DFT results

According to DFT (PBEsol), AgCo2Zr2 (space group Immm) (+1.5% (001) biaxial strain) has an average volume per atom of 16.2 Å³/atom.